Calculated properties

| crystal | symmetry | method | formation energy [eV per atom] |
|---|---|---|---|
| Ta<sub>5</sub>Nb<sub>3</sub>Co<sub>8</sub> | #8 | GGA-PBEsol | -0.23 |